DFT results

We ran r²SCAN on RhSn4 in R-3m and found that its volume is 24.3 Å^3/atom.

When LiCuO2 in I41/a is calculated with HSEsol, the volume is 8.9 Å^3/atom.